DFT results

transition-state theory on r2SCAN+rVV10 with PBEsol's prefactor run on a single Rh adatom at a B step (with a triangular microfacet), with Ti in every second site of its edge, of Rh(111) (remark: this method missed its lab check on barriers; the adatom is metastable, as it's lower once it enters or rearranges the surface; the slab's magnetism may be an artefact; the added element's arrangement is assumed) finished: rate per path of descending the step by a hop (25 °C) = 1.1 s⁻¹, rate per path of descending the step by a hop (100 °C) = 340 s⁻¹, rate per path of descending the step by a hop (250 °C) = 220000 s⁻¹, rate per path of descending the step by a hop (400 °C) = 8e+06 s⁻¹
transition-state theory on r2SCAN+rVV10 with PBEsol's prefactor run on one adsorbed Cu atom at a B-type step (triangular microfacet) of Cu(111) with an alternating Cu–Ti step edge (remark: this method missed its lab check on barriers; the slab's magnetism may be an artefact; the added element's arrangement is assumed) finished: rate per path of descending the step by a hop (25 °C) = 9500 s⁻¹, rate per path of descending the step by a hop (100 °C) = 470000 s⁻¹, rate per path of descending the step by a hop (250 °C) = 4.1e+07 s⁻¹, rate per path of descending the step by a hop (400 °C) = 4.8e+08 s⁻¹